crystal; symmetry; case; functional; κ_l,avg (300 K, BTE, r2SCAN, mass of one element modified) [W/m·K]; largest eigenvalue of κ_lat (r2SCAN, phonon BTE, T = 300 K, one element's mass altered) [W/m·K]; lattice thermal conductivity along the least conductive direction at 300 K (BTE, r2SCAN, one element's atomic mass modified) [W/m·K]; r2SCAN-BTE phonon thermal conductivity anisotropy factor (highest/lowest direction) at 300 K after changing the atomic mass of one element; mean phonon thermal conductivity of the isotopically pure crystal at 300 K from the Boltzmann transport equation in r2SCAN, with the mass of one element altered [W/m·K]; mean relative phonon linewidth at 300 K (BTE, r2SCAN, one element's mass changed) [%]
ReSeS; P-1, #2; temperature: 300, mass of: S, mass: 79.0; Boltzmann equation in r2SCAN+rVV10, with S's mass set to 79; 24.41; 39.41; 1.52; 25.92; 24.95; 0.30
La2Hf2O5S2; I4/mmm; temperature: 300, mass of: Hf, mass: 91.2; Boltzmann equation in r2SCAN, with Hf's mass set to 91.2; 8.85; 10.81; 4.94; 2.19; 8.87; 1.80